First-principles data

[r2SCAN meta-GGA] Ir2FeSi (space group Cmcm): site-resolved magnetic moment (Ir) = 0.33 μ_B, site-resolved magnetic moment (Fe) = 3.33 μ_B
[r2SCAN+U] Tutton salt Rb₂Mn(SeO₄)₂·6H₂O: site-resolved magnetic moment (Mn) = 4.27 μ_B
[r2SCAN meta-GGA] Ac₂PuN₄ (space group I4/mmm): site-resolved magnetic moment (Pu) = 2.23 μ_B
[r2SCAN meta-GGA] K3Yb(BO3)2 (space group Pnnm): site-resolved magnetic moment (Yb) = 0.94 μ_B
[r2SCAN meta-GGA] Cr2NiRh9 (space group P4/mmm): site-resolved magnetic moment (Cr) = 2.69 μ_B, site-resolved magnetic moment (Ni) = -0.85 μ_B
[r2SCAN+rVV10] K₆TaAs₄ (space group P6₃mc): site-resolved magnetic moment (Ta) = -0.08 μ_B
[r2SCAN meta-GGA] RhPd₂Cu₅ (space group I4/mmm): site-resolved magnetic moment (Rh) = 0.26 μ_B
[r2SCAN+U] FeAlIrO₆ (space group P3̄1c): site-resolved magnetic moment (Fe) = 3.99 μ_B, site-resolved magnetic moment (Ir) = -1.02 μ_B, site-resolved magnetic moment (O) = -0.12 μ_B
[r2SCAN+U] Ba₃ZnFe₂O₉ (space group P3̄m1): site-resolved magnetic moment (Zn) = -0.06 μ_B, site-resolved magnetic moment (Fe) = 3.15 μ_B
[r2SCAN meta-GGA] TiCr2Mn (space group F-43m): site-resolved magnetic moment (Ti) = -0.65 μ_B, site-resolved magnetic moment (Mn) = 2.28 μ_B
[r2SCAN meta-GGA] SrHfCu4Al2 (space group P-6m2): site-resolved magnetic moment (Sr) = 0.05 μ_B, site-resolved magnetic moment (Hf) = 0.03 μ_B
[r2SCAN+rVV10] Ba₈NiPd₂ (space group C2/m): site-resolved magnetic moment (Ni) = 0.06 μ_B